DFT results

K2CaMnV2O8 (P-3m1) by DFT-r2SCAN → formation energy -2.6 eV per atom
V5Pb (Cmmm) by N12 → volume 15 Å³ per atom
HfZr2S3Te3 (Cm), biaxially strained by -2.4% in the (001) plane by r2SCAN+D3(BJ) → theoretical band gap 0.0 eV
Cd2PtO4 (Cmmm), using the Ca2PtO4 cell parameters by DFT-PBEsol → elastic Debye temperature 319.5 K
Ba2UP2O10 (C2/m), +2.25% biaxial strain in (100), no Poisson relaxation by DD-PBE0 → theoretical band gap 6.3 eV
Ca8BiAsTe4Br2 (C222) by PET-OMat-S (machine-learned potential) → volume 32 Å³ per atom
Mn4Co8Pb3Si (R-3m) by DFT-r2SCAN → net magnetic moment 1.3 μB per atom
Co2PtNi2Al5 (I4mm) by DFT-PBEsol → net magnetic moment 0.0 μB per atom
LuZn2SbO6 (R3) by optB88-vdW → hole mass (harmonic mean over directions) 2.536 m_e
Ba2CdSb2 (Cmc21) by SevenNet-l3i5 (machine-learned potential) → shear modulus (Hill average) 8.19 GPa, Young's modulus (Hill average) 21.81 GPa, Poisson's ratio (Hill average) 0.332, longitudinal speed of sound in a polycrystal 2.486 km/s, transverse speed of sound in a polycrystal 1.247 km/s, elastic Debye temperature 122.0 K
Sn3Se5Te (R3) by r2SCAN+rVV10 (remark: doubtful: it includes the strain energy of another functional's geometry) → formation energy -0.4 eV per atom
Ir7Pb (Fm-3m) by DFT-PBEsol → volume 15 Å³ per atom